Simulation summary

clean cubic TaN(100) in a distorted geometry, surface Ta atom (bonded to H and 4 N, and to Si of the adsorbate; 0.6 Å below the adsorbate-free surface's top heavy atom) beside reacted SiH3(NiPr2) (split into C6H16NSi (on N and Ta) and H (on Ta)), surface concentration Γ = 0.65 nm⁻² | r2SCAN ΔSCF on r2SCAN+rVV10 geometries (remark: its lab check passed, but had no case like this; the thin slab distorts; the surface is metastable, as it has a lower form; the slab is probably too thin, so it may be 0.4 eV off; other products may be lower) | core-level Ta 4f7/2 binding-energy shift (relative to the substrate's own line): -0.77 eV | initial-state part of the Ta 4f7/2 shift (relative to the substrate's own line): -1.06 eV | final-state (screening) part of the Ta 4f7/2 shift (relative to the substrate's own line): 0.29 eV